Computed values

ωB97X-D3(BJ) run on the gas-phase protolysis Ni(CH3O)Cl + CH3OH → Ni(CH3O)2 + HCl finished: interatomic distance R(Ni-O) of the newly created bond in the first product = 1.71 Å, Mayer bond order of the new Ni-O bond in the first product = 1.00, Hirshfeld stockholder charge on the first product's nickel atom = 0.43 e, H–Cl internuclear separation for the new bond in the second-listed product = 1.28 Å, BO_Mayer(H–Cl) of the new bond in product 2 = 0.99